Simulation summary

ordered Hf0.5Zr0.5O2 (space group Pc), pair made of a substitutional F impurity at the O site and a substitutional C impurity at the O site, polar orthorhombic phase, Hf and Zr in alternate (001) planes, charge +1, on the O site with 2 Zr at 2.04 to 2.16 Å and 1 Hf at 2.13 Å and the O site with 2 Hf at 2.04 to 2.13 Å and 1 Zr at 2.17 Å, atom: Zr with 5 O at 2.06 to 2.14 Å, 1 C at 2.15 Å and 1 F at 2.46 Å, 2.2 Å from the defect; HSE06 ΔSCF on r2SCAN geometries (remark: such values missed their lab check, which had only other elements); ΔEB(Zr 3d) relative to the perfect crystal -0.77 eV
amorphous Al2O3 with an amorphous ZrO2 overlayer, Zr atom (bonded to 7 O at 2.04 to 2.31 Å; 2.9 Å from the defect's centre; 3.1 Å into the amorphous ZrO2 from the interface) at an O vacancy (charge +1; spin moment 1 μB; 1.7 Å into the amorphous ZrO2 from the interface) in a stack; HSE06 ΔSCF (remark: atoms' shifts narrowly missed their lab check; one small model of the interface; the mean of any spin-split line; includes a wider rearrangement of the stack; the carrier is trapped on other atoms nearby; includes a move of the unpaired electrons, which photoemission may not show); Zr 3d chemical shift from the average binding energy in the bulk-like region of the amorphous ZrO2 in the absence of the defect -0.69 eV
layer of (100)-oriented o-Hf0.5Zr0.5O2 with an amorphous SiO2 underlayer, Zr atom (bonded to 7 O at 2.03 to 2.37 Å; 6.3 Å into the orthorhombic Hf0.5Zr0.5O2 from the interface) in a stack; HSE06 ΔSCF (remark: atoms' shifts narrowly missed their lab check; one small model of the interface; the alloy is an ordered stand-in); shift in zirconium 3d binding energy from the average for atoms inside the orthorhombic-phase Hf0.5Zr0.5O2 -0.02 eV
m-ZrO2, pair made of a vacant O site and a substitutional Al impurity at the Zr site, charge +1, on the O site with 3 Zr at 2.05 to 2.16 Å, atom: Zr with 6 O at 2.04 to 2.22 Å, 2.3 Å from the defect; HSE06 ΔSCF on r2SCAN geometries (remark: such values missed their lab check, which had only other elements); ΔEB(Zr 3d) relative to the perfect crystal 0.37 eV